Calculated properties

Within rev-vdW-DF2, the band of the O-H stretch of hydrogen-bonded OH bonded to Si (the 2nd highest in wavenumber of 3 such; one mode per cell) at the reacting site after the step O-H* + Hf(NEtMe)4 → O-Hf(NEtMe)3* + HNEtMe on amorphous SiO2 with 4.1 OH/nm² (in-plane cell area of 1.5 nm²) (remark: such values missed their lab check in r2SCAN+rVV10; one small patch, and a learned potential made the glass; the product may have lower forms) is found to have a harmonic wavenumber of 3186 cm-1.